DFT results

c-indium oxide, Mg(i) defect, ground-state configuration along the migration path; DFT-r2SCAN (remark: not checked against measurements); minimum principal component of the elastic dipole tensor, charge state +2, Fermi level at the valence band maximum (positive for expansion): 6.5 eV; median eigenvalue of Pij for q = +2 and EF = Ev (positive = lattice expansion): 6.5 eV; largest elastic dipole eigenvalue at charge +2, Fermi energy at the valence-band maximum (positive if the lattice expands): 10.7 eV
wurtzite gallium nitride, Sb(Ga) defect, ground-state configuration in each charge state; DD-r2SCAN (remark: not checked against measurements); lowest principal value of the force dipole tensor at defect charge q = 0 (positive when it dilates the crystal): 11.6 eV; median of the three elastic dipole tensor eigenvalues for the defect with charge 0 (positive when the crystal tends to expand): 11.6 eV; elastic dipole tensor, max. principal value (q = 0, > 0 for expansion): 21.0 eV
4H-silicon carbide, V(Si)–P(C) pair, ground-state configuration in each charge state; DD-r2SCAN (remark: not checked against measurements); minimum principal component of the elastic dipole tensor, charge state -3, Fermi level at the valence band maximum (positive for expansion): 13.9 eV; median eigenvalue of Pij for q = -3 and EF = Ev (positive = lattice expansion): 15.7 eV; largest elastic dipole eigenvalue at charge -3, Fermi energy at the valence-band maximum (positive if the lattice expands): 15.7 eV
baddeleyite-type hafnium oxide, V(Hf)–Si(Hf) pair, ground-state configuration in each charge state; DD-r2SCAN (remark: the supercell may bias an open shell's anisotropy; not checked against measurements); minimum principal component of the elastic dipole tensor, charge state -3, Fermi level at the valence band maximum (positive for expansion): 2.6 eV; median eigenvalue of Pij for q = -3 and EF = Ev (positive = lattice expansion): 6.1 eV; largest elastic dipole eigenvalue at charge -3, Fermi energy at the valence-band maximum (positive if the lattice expands): 18.4 eV
β-silicon nitride [P63/m, No. 176], As(Si) defect, ground-state configuration in each charge state; DFT-r2SCAN (remark: not checked against measurements); minimum principal component of the elastic dipole tensor, charge state -1, Fermi level at the valence band maximum (positive for expansion): 0.4 eV; median eigenvalue of Pij for q = -1 and EF = Ev (positive = lattice expansion): 5.0 eV; largest elastic dipole eigenvalue at charge -1, Fermi energy at the valence-band maximum (positive if the lattice expands): 18.9 eV
α-Al2O3 [R-3c], interstitial Br, in the lowest form on its migration path; DFT-PBEsol (remark: not checked against measurements); minimum principal component of the elastic dipole tensor, charge state -1, Fermi level at the valence band maximum (positive for expansion): 24.9 eV; median eigenvalue of Pij for q = -1 and EF = Ev (positive = lattice expansion): 41.5 eV; largest elastic dipole eigenvalue at charge -1, Fermi energy at the valence-band maximum (positive if the lattice expands): 55.4 eV
diamond cubic silicon, H(i)–B(Si) pair, ground-state configuration in each charge state; DD-r2SCAN; lowest principal value of the force dipole tensor at defect charge q = 0 (positive when it dilates the crystal): -6.3 eV; median of the three elastic dipole tensor eigenvalues for the defect with charge 0 (positive when the crystal tends to expand): -6.3 eV; elastic dipole tensor, max. principal value (q = 0, > 0 for expansion): -0.3 eV
ordered Hf0.5Zr0.5O2 [Pc, No. 7], Ti(Hf) defect, ordered alloy, lowest-energy configuration for each charge state; DFT-r2SCAN (remark: the supercell may bias an open shell's anisotropy; not checked against measurements); minimum principal component of the elastic dipole tensor, charge state -2, Fermi level at the valence band maximum (positive for expansion): -0.8 eV; median eigenvalue of Pij for q = -2 and EF = Ev (positive = lattice expansion): 6.4 eV; largest elastic dipole eigenvalue at charge -2, Fermi energy at the valence-band maximum (positive if the lattice expands): 8.0 eV
wurtzite aluminum nitride, V(N)–Li(Al) pair, ground-state configuration in each charge state; DFT-HSE06 (remark: not checked against measurements); minimum principal component of the elastic dipole tensor, charge state +1, Fermi level at the valence band maximum (positive for expansion): 8.5 eV; median eigenvalue of Pij for q = +1 and EF = Ev (positive = lattice expansion): 10.2 eV; largest elastic dipole eigenvalue at charge +1, Fermi energy at the valence-band maximum (positive if the lattice expands): 13.3 eV
CuAu-type In0.5Ga0.5As, V(Ga) defect, ordered alloy, lowest-energy configuration for each charge state; DD-r2SCAN (remark: not checked against measurements); minimum principal component of the elastic dipole tensor, charge state -2, Fermi level at the valence band maximum (positive for expansion): -8.2 eV; median eigenvalue of Pij for q = -2 and EF = Ev (positive = lattice expansion): -4.7 eV; largest elastic dipole eigenvalue at charge -2, Fermi energy at the valence-band maximum (positive if the lattice expands): -1.8 eV
α-MoSi2 [I4/mmm], B on Si's site; RPBE (remark: not checked against measurements); lowest principal elastic dipole moment (positive sign: defect expands the lattice): -8.8 eV; second-largest principal component of the elastic dipole tensor (positive if the defect expands the lattice): -8.8 eV; maximum eigenvalue of the elastic dipole tensor Pij (positive = expansive): -3.7 eV
InGaZnO4 [P2/m], Li on Zn's site, with its cations ordered, in its lowest form at each charge; DD-r2SCAN (remark: the supercell may bias an open shell's anisotropy; not checked against measurements); minimum principal component of the elastic dipole tensor, charge state +1, Fermi level at the valence band maximum (positive for expansion): 0.0 eV; median eigenvalue of Pij for q = +1 and EF = Ev (positive = lattice expansion): 2.1 eV; largest elastic dipole eigenvalue at charge +1, Fermi energy at the valence-band maximum (positive if the lattice expands): 6.0 eV
α-quartz silica [P3221, No. 154], Ag(Si) defect, ground-state configuration in each charge state; DD-r2SCAN (remark: the supercell may bias an open shell's anisotropy; not checked against measurements); minimum principal component of the elastic dipole tensor, charge state -2, Fermi level at the valence band maximum (positive for expansion): 1.3 eV; median eigenvalue of Pij for q = -2 and EF = Ev (positive = lattice expansion): 3.0 eV; largest elastic dipole eigenvalue at charge -2, Fermi energy at the valence-band maximum (positive if the lattice expands): 10.3 eV
rhombohedral perovskite lanthanum aluminate, Mg(Al) defect, ground-state configuration in each charge state; HSEsol (remark: rough, as the host's stress is far from linear; not checked against measurements); minimum principal component of the elastic dipole tensor, charge state -1, Fermi level at the valence band maximum (positive for expansion): 8.3 eV; median eigenvalue of Pij for q = -1 and EF = Ev (positive = lattice expansion): 9.4 eV; largest elastic dipole eigenvalue at charge -1, Fermi energy at the valence-band maximum (positive if the lattice expands): 9.4 eV
hexagonal La2O3 [P-3m1], F on O's site, in its lowest form at each charge; DFT-r2SCAN (remark: unreliable, as a carrier is only weakly bound; not checked against measurements); minimum principal component of the elastic dipole tensor, charge state -1, Fermi level at the valence band maximum (positive for expansion): 1.8 eV; median eigenvalue of Pij for q = -1 and EF = Ev (positive = lattice expansion): 7.9 eV; largest elastic dipole eigenvalue at charge -1, Fermi energy at the valence-band maximum (positive if the lattice expands): 8.2 eV
β-gallium oxide, V(Ga)–N(O) pair, ground-state configuration in each charge state; DFT-r2SCAN (remark: the supercell may bias an open shell's anisotropy; not checked against measurements); minimum principal component of the elastic dipole tensor, charge state +3, Fermi level at the valence band maximum (positive for expansion): -6.0 eV; median eigenvalue of Pij for q = +3 and EF = Ev (positive = lattice expansion): -3.2 eV; largest elastic dipole eigenvalue at charge +3, Fermi energy at the valence-band maximum (positive if the lattice expands): 5.2 eV